DFT results

compound	symmetry	method	formation enthalpy [eV atom⁻¹]
Ta2W2Cu	I4/mmm	r2SCAN+rVV10	0.1